rigid-ion Morse (force field) run on Mg5Zn2O7 (C2/m) finished: lowest zone-center optical phonon frequency (negative if imaginary) = 137.0 1/cm